Calculated properties

r2SCAN+rVV10//rev-vdW-DF2 predicts that the reaction Ti(N(CH3)2)2* + H* → Ti(N(CH3)2)* + HN(CH3)2* on Si/Ti-terminated Ti5Si3(0001) (remark: the same calculation in rev-vdW-DF2 missed its lab check; run without spin, with rev-vdW-DF2's change with spin added; the program warned about an electronic state; the saddle is only one stage's, and another may be higher; DFT didn't follow the whole path) has an E_act vs. separately adsorbed reactants of 2.28 eV.
ωB97M-V//ωB97X-D3(BJ) predicts that gaseous PtO3 (name: platinum trioxide) has an anion relaxation energy (E_relaxed − E_neutral geometry) of -0.17 eV.
binary-encounter-Bethe (BEB) theory on Hartree-Fock orbitals with an ωB97M-V threshold predicts that gaseous Te(OH)2 (name: dihydroxotellurium) (remark: not checked against measurements) has a peak electron-impact total ionization cross section (TICS) of 8.00 Å² and a position of the maximum in the electron ionisation cross-section of 74 eV.
a mean-field microkinetic model on optB88-vdW//rev-vdW-DF2 (worse than guessing on published processes) predicts that thermal ALD of NiSi on Ni/Si-terminated NiSi(111) from Ni(iPr-amd)2, then SiH4, then H2 (doses: 10 Pa for 2 s then 100 Pa for 10 s then 100 Pa for 10 s, with 5 s purges, iPr-amd: N,N'-diisopropylacetamidinate) (remark: this model missed its lab check; growth from the precursor alone may be false; the precursor already loosens a ligand as it lands; the model has no sink for the precursor's carbon, so any that stays limits growth; no growth of NiSi, with solid SiC favoured; that may be false, as this functional puts deposition too far uphill) has a net areal density of Ni atoms added per cycle at 200 °C of 0.00 atoms/nm², a net areal density of Si atoms added per cycle at 200 °C of 0.00 atoms/nm², a net areal density of Ni atoms added per cycle at 300 °C of 0.035 atoms/nm² and a net areal density of Si atoms added per cycle at 300 °C of 0.070 atoms/nm².
r2SCAN-D4//ωB97X-D3(BJ) gives the gas-phase dissociative electron attachment e⁻ + MoPhCl5 → MoPhCl4 + Cl⁻ (remark: not checked against measurements) an Eth (thermochemical, 0 K) of -2.13 eV.
r²SCAN predicts that Mo Σ7 (321)[-111] symmetric tilt GB (bcc) containing Ag (areal solute density 1/0.93 nm⁻²) (remark: not checked against measurements) has a FS segregation energy with the solute in its most stable site on either fracture surface, substitutional site in bulk Mo as zero (negative = bound) of -2.29 eV.
r²SCAN gives a suspended (110)-oriented film, 2.23 nm in thickness, of nickel monoaluminide (NiAl) [Pm-3m, #221] (11 monolayers, 300 K, transport along [001]) (remark: not checked against measurements) a G_ball/W of 27.6 G₀/nm, a ballistic conductance per unit cross-sectional area of 0.962 ×10¹⁵ S/m², a bulk-normalized ballistic conductance per area of 0.974 and a conductivity normalised by its bulk value at the same constant τ of 0.833.
r2SCAN+rVV10 gives HCl on C-type (bixbyite) In₂O₃(111) after fluorination to 10.1 F per square nanometre (adsorbed without dissociation, 0.56/nm²) (remark: one of several forms of this termination; at best metastable, as a reacted form is lower in r2SCAN+rVV10) a slab deformation energy of 0.08 eV, an energy cost of distorting the adsorbate from its free geometry to its adsorbed geometry of 0.01 eV, an interaction energy (E_int) of the distorted fragments, adsorbate and surface of -0.56 eV, a nonlocal dispersion contribution to the adsorption energy of -0.15 eV, a change in zero-point energy upon adsorption of 0.06 eV and a top harmonic vibrational wavenumber of the adsorbate of 2743 cm⁻¹.
RPBE gives titanium-site molybdenum (Mo(Ti)) in titanium(III) nitride (TiN) (remark: not checked against measurements) an Ω_rel of 0.9 Å^3, a dE_f/dε for biaxial strain in the (001) plane, tension positive of -24 meV/% and a strain coefficient of the formation energy for uniaxial stress along [100], tension positive of -10 meV/%.
optB88-vdW//rev-vdW-DF2 gives the formation of Co(CO)₃* and NO* from Co(CO)₃(NO)* on the Si-terminated (111) face of CoSi₂ precoated with silicon at 16.1 at./nm² (lateral cell area: 1.12 nm²) (remark: the same calculation in rev-vdW-DF2 missed its lab check on clean surfaces' barriers) an activation energy from the adsorbed reactant of 1.00 eV, an Ea,rev (from separately adsorbed products) of 0.53 eV and an apparent activation barrier, referenced to the gas-phase reactant of 0.09 eV.
r2SCAN with HSE06 band edges gives zirconium-site sodium (Na(Zr)) in tetragonal zirconium(IV) oxide (dopant-favourable growth limit, (Δμ_Na, Δμ_Zr) = (-2.3, -8.96) eV with respect to the elements) (remark: not checked against measurements) a formation energy at the VBM for charge state +3 of 1.34 eV, a formation energy at the VBM for charge state 0 of 4.97 eV, a formation energy at the VBM for charge state -1 of 5.94 eV, a formation energy at the VBM for charge state -3 of 8.95 eV and an E_form (EF at midgap) of 0.39 eV.
RPBE gives an isolated Cu adatom on Co(0001) with 25% Ru in the top layer (remark: the same calculation in r2SCAN+rVV10 missed its lab check on metal adatoms; the added element's arrangement is assumed) an adatom adsorption energy, E_ads = E(slab+atom) − E(slab) − E(atom) of -2.596 eV.
r2SCAN+rVV10 predicts that perovskite CaTiO₃ with 1 Ca substituting for Ti and 1 O vacancy per 8 formula units (most stable configuration found, fully relaxed cell) (remark: not checked against measurements) has an energy relative to 0.875 perovskite CaTiO3 + 0.25 rock-salt CaO of 339.8 meV per formula unit.
transition-state theory on HSE06-D3(BJ)//r2SCAN+rVV10 predicts that the reaction [C4H10O3P]H* + HfCp(NMe2)3 → [C4H10O3P]Hf(C5H5)(NMe2)2* + HNMe2 (HfCp(NMe2)3 = (cyclopentadienyl)tris(dimethylamido)hafnium) at a full inhibitor layer of butylphosphonic acid (bound by BuPO3H2 + OH* → PC4H10O3* + H2O; 3.3 per nm²) on amorphous HfO2 with 6.7 OH per nm² (1.19 nm² cell, gas at 10 Pa) (remark: not checked against measurements; from a constrained structure, not a true saddle; one patch of a glass that a learned potential made; the top may be a constrained point on the way into the layer; with estimated vibrations) has an Arrhenius activation energy referenced to the adsorbed state at 250 °C of 0.18 eV, a log10(k/s⁻¹) from the adsorbed state at 250 °C of 6.3, a log10(k_rev/s⁻¹) at 250 °C of 12.6 and a log10 of the reaction probability per impingement at T = 250 °C of -5.2.
LAK on r2SCAN geometries gives an O atom (bonded to 4 In at 2.15 to 2.24 Å) in amorphous In-Ga-Zn oxide (In:Ga:Zn = 10:1:1) (defect-free, quenched sample 3) (remark: such values missed their lab check; a learned potential made the glass) a C_Q(¹⁷O) of 2.36 MHz.
ωB97M-V//ωB97X-D3(BJ) predicts that gaseous NiF(dmap) (name: (1-dimethylamino-2-propoxo)fluoronickel) (remark: not checked against measurements) has an adiabatic ionization potential of 8.46 eV, an EA_adiab of 0.81 eV and a negative-ion vertical detachment energy of 1.12 eV.
rev-vdW-DF2 predicts that a parallel bilayer of CdI2-type CaCl2 on InSe midway between AbbA BcA and AbbA CaB stacking (stacking listed bottom to top, anions in uppercase, layers strained to a common in-plane lattice constant) (remark: not checked against measurements; sensitive to the choice of valence shells) has a stacking energy relative to AbbA BcA of 12.95 meV per unit cell and a vertical distance between the nearest atomic planes of adjacent layers of 3.192 Å.
r²SCAN gives wurtzite Al₀.₆₇Sc₀.₃₃N with titanium substituted on 12.5% of cation sites and a compensating cation-vacancy concentration of 4.17% of cation sites (fully relaxed, single Al₂₄Sc₁₆Ti₆N₄₈ SQS, single domain) (remark: not checked against measurements) a piezoelectric constant e33 of 3.39 C/m2, a piezoelectric constant e31 of -0.59 C/m2, a piezoelectric constant e15 of -0.10 C/m2 and an effective e31 of a clamped film of -3.57 C/m2.
harmonic transition-state theory on RPBE//rev-vdW-DF2 gives the reaction Ru(EtCp)2* + O* → Ru(EtCp)* + cyclo[C(CH2CH3)(O)CHCHCHCH]* on Ru(10-15) (remark: a much lower path may exist; only an estimate, as no saddle converged) a common logarithm of the rate constant of the forward reaction in s⁻¹ per site, at 200 °C and unit coverages of -2.3, a common logarithm of the rate constant of the forward reaction in s⁻¹ per site, at 300 °C and unit coverages of 0.2, a common logarithm of the rate constant of the forward reaction in s⁻¹ per site, at 400 °C and unit coverages of 2.0 and a log10 of the reverse reaction rate per site in s⁻¹ at unit coverages and 300 °C of -6.5.
rev-vdW-DF2 with spin-orbit coupling predicts that 3-layer WS₂ with AbA BaB AbA stacking (stacking written from the bottom layer up, anion sites capitalized) (remark: not checked against measurements) has a CBM weight on layer 2 from the bottom of 68 % and a CBM weight on layer 3 from the bottom of 16 %.
r²SCAN gives a Ga atom (bonded to 5 O; 3.11 Å from the defect) at an O vacancy holding one H (charge +1; as H on metal; the missing O was bonded to 3 Ga; nearest metals Ga at 2.0 Å, Ga at 2.4 Å, Ga at 2.5 Å, Ga at 3.1 Å and Zn at 3.5 Å) in Ga-Zn-O in the amorphous phase (Ga:Zn at. ratio 5:1) (remark: not checked against measurements; a learned potential made the glass; without the cell's charged background, about 0.2 eV higher per unit of positive charge; with the core hole its sign may differ) an initial-state gallium 1s core-electron binding energy minus its mean value in the film without defects of 0.14 eV and an initial-state Ga 1s core-level binding energy shift relative to the same atom in the defect-free structure of 0.08 eV.
B2GP-PLYP-D3(BJ)//ωB97X-D3(BJ) gives the gas-phase dissociative ionization e⁻ + ZnMe2 → ZnMe + CH3⁺ + 2 e⁻ (remark: not checked against measurements) an Eth (thermochemical, 0 K) of 12.85 eV.
r2SCAN ΔSCF on r2SCAN+rVV10 geometries gives a surface O atom (bonded to H and Al, and to Nb of the adsorbate; 0.5 Å below the adsorbate-free surface's top heavy atom) beside intact adsorbed NbCl5 on Al₂O₃ (amorphous, 7.2 surface OH per nm²) (adsorption density 0.90 nm⁻²) (remark: its lab check passed, but had no case like this; one small patch, and a learned potential made the glass; the surface is metastable, as it has a lower form) an O 1s core-level binding energy (CLBE, from the surface's pre-adsorption vacuum level, aligned to one measured peak) of 537.37 eV, a XPS chemical shift of O 1s from the substrate component of 1.33 eV, an initial-state component of the O 1s binding energy shift with respect to the substrate line of 1.27 eV and a final-state term of ΔEB(O 1s) relative to the substrate peak of 0.06 eV.
harmonic transition-state theory on RPBE//rev-vdW-DF2 predicts that the reaction C2H2* → 2 CH* on Rh(111) precovered with 11.9 O per nm² (1.01 nm² cell) (remark: the layer rearranges into a higher form than its reference, and a lower one may exist; any barrier to entering the layer is left out) has a log10 of the reactive uptake coefficient at 300 °C, excluding site blocking by the layer of -12.3.